Simulation summary

(010)-oriented orthorhombic IrPTe surface in Pmn2₁, t_film = 19.6 Å; TPSS (remark: doubtful: it includes the strain energy of another functional's geometry); surface energy: 1.22 J/m²
tetragonal F₄In₂Pb in I4/mmm, 2D form, 2-layer slab; HISS+SOC; electron affinity: 3.38 eV
Ti6Ta2Mo in P-3; r2SCAN-L (remark: doubtful: it includes the strain energy of another functional's geometry); formation energy: 0.02 eV per atom
orthorhombic ordered In₀.₇₅Ga₀.₂₅As in Pmm2, neutral vacant Ga site (VGa), pure-element reservoirs, 32-atom supercell; hybrid DFT (HSE06) (remark: doubtful: it includes the strain energy of another functional's geometry); formation energy: 4.36 eV
tetragonal SnV₂ in I4/mmm; SCAN+rVV10; density of states within about 0.2 eV of the Fermi level: 0.636 states/eV per atom; mean Fermi velocity: 3.274 10⁵ m/s
Yb3Cu4Si4 in C2/m, Al substituting for Si (6-fold site), 1 in 12; hybrid DFT (HSE06); density of states within about 0.4 eV of the Fermi level: 0.503 states/eV per atom
rhombohedral MgSn₂ in R32, In incorporated on the Mg sublattice (InMg), 1/8 substitution; BEEF-vdW (remark: doubtful); density of states within about 0.4 eV of the Fermi level: 0.439 states/eV per atom
orthorhombic Cl₂N₂O₄PdRb₂ in Cmce; TASK; calculated band gap: 2.46 eV
triclinic AlIn₆Sb₇ in P1, Cd incorporated on the In sublattice (CdIn) (site 3 of 3), 1/12 substitution; DFT (PBEsol); lattice constant a: 6.450 Å; lattice constant b: 7.901 Å; lattice constant c: 10.21 Å; mean distance from the doped site to its 4 nearest neighbours: 2.780 Å; change in volume per atom: -0.844 %
monoclinic Se₂Sn₃TaTe₆ in Pm; r2SCAN+rVV10; volume: 31.0 Å³ per atom
LiCu2TaSeS3 in Cm; DFT (PBEsol); mean distance from Se to its 4 nearest neighbours: 2.505 Å; mean distance from S to its 4 nearest neighbours: 2.360 Å
tetragonal INpO in P4/nmm; HSE06+D3(BJ); net magnetic moment: 1.33 μB per atom
Zr5Te4 in I4/m, (001) surface, 7.6 Å film; HISS (remark: doubtful: it includes the strain energy of another functional's geometry); surface energy: 1.25 J/m²
trigonal Nb₂Ta₆Ti in P-3m1; BEEF-vdW; calculated band gap: 0.00 eV
cubic AlCoNiTi in F-43m, Au incorporated on the Co sublattice (AuCo), 1/8 substitution; MS-B86bl (remark: doubtful: it includes the strain energy of another functional's geometry); substitution energy: 0.31 eV
monoclinic La₃O₆Sc₂Y in C2/m; DFT (PBEsol); formation energy: -2.92 eV per atom
chalcopyrite zinc tin diphosphide, Hf incorporated on the Sn sublattice (HfSn), 1/8 substitution; DFT (r2SCAN); substitution energy: -1.03 eV
monoclinic ordered Cd₀.₅Zn₀.₅Se₀.₈₇₅Te₀.₁₂₅ in Pm, neutral Te-on-Cd antisite (TeCd) (site 2 of 4), pure-element reservoirs, 32-atom supercell; DFT (r2SCAN); formation energy: 3.14 eV
CsPS3 in Immm, Se substituting for S (5-fold site), 1 in 18; hybrid DFT (HSE06); lattice constant a: 7.353 Å; lattice constant b: 9.387 Å; lattice constant c: 9.704 Å; mean distance from the doped site to its nearest neighbour: 2.129 Å; change in volume per atom: 0.693 %
NiWO4 in P2/c, P substituting for O (next to 1 Ni and 2 W), 1 in 16; DFT (r2SCAN) (remark: not the ground state); substitution energy: 5.45 eV
rock-salt indium monoarsenide, Ta incorporated on the In sublattice (TaIn), 1/16 substitution; r2SCAN+D3(BJ)+SOC (remark: doubtful: it includes the strain energy of another functional's geometry); substitution energy: -0.06 eV
orthorhombic AgAuBr₅ClCs₂ in Fmm2; MACE-MPA-0 (machine-learned potential); formation energy: -1.10 eV per atom
monoclinic CaO₅V₂ in P2₁/m, H incorporated on the O sublattice (H_O) (next to 3 V), 1/20 substitution; DFT (r2SCAN) (remark: doubtful: the result may have an error that comes from the set-up or the analysis); calculated widest gap near the Fermi level: 0.469 eV
trigonal INaNiO₆ in P312; SevenNet-l3i5 (machine-learned potential); volume: 12.9 Å³ per atom